First-principles data

At the r2SCAN+rVV10 level, the reaction TiCl4 → TiCl3* + Cl* at a full inhibitor layer of acetic acid (bound by AcOH → C2H3O2* + ½ H2; 7.6 per nm²) on clean Ru(0001) (1.57 nm² of surface per supercell) (remark: the inhibitors move aside, over an unknown barrier) shows a Bader charge of the reacting Ru atom at the transition state of 0.15 e, a Bader charge of the reacting Ti atom at the transition state of 2.04 e and a Bader charge of the reacting Cl atom at the transition state of -0.58 e.